Compound & Symmetry & Case & Functional & Result \\
\hline
cubic Ag$_3$B$_7$O$_{13}$Br & No. 219 & - & r²SCAN & magnetization M 0.00 μ_B/atom \\
monoclinic Cu$_6$B$_{12}$O$_{25}$ & No. 5 & - & r2SCAN+U & magnetization M 0.00 μ_B/atom \\
hexagonal Hf$_2$TeSe (21$\bar{3}$0) surface & No. 187 & - & r²SCAN & surface energy γ 0.92 J/m^2 \\
Sc4Si & P-1 & - & r²SCAN & formation energy from the elements -0.38 eV/atom \\
tetragonal FePd$_2$Au & No. 123 & - & r²SCAN & K$_0$ 176 GPa \\
Pd2S & P4/mmm & no spin & r2SCAN+rVV10 & V/N 16.0 A^3/atom \\
tetragonal KBaRuF$_6$ & No. 82 & - & r²SCAN & formation energy from the elements -2.93 eV/atom \\
cubic Nb$_6$MnPd & No. 200 & - & r²SCAN & crystal density 8.67 g/cc; signed distance to the hull of all other phases (positive above) 48 meV per atom; cohesive energy 5.83 eV/atom; Fermi-level density of states 1.22 per eV per atom \\
orthorhombic Sm$_6$Fe$_2$Ga & No. 71 & - & r²SCAN & K$_0$ 48 GPa \\
orthorhombic Y$_2$MgO$_4$ & No. 44 & - & r²SCAN & magnetization M 0.00 μ_B/atom \\
Fe3Rh5Si2 & P4/mbm & - & r²SCAN & calculated energy gap 0.00 eV \\
orthorhombic BaYO(BO₃) & Pnma & - & HSE & V/N 14.9 A^3/atom \\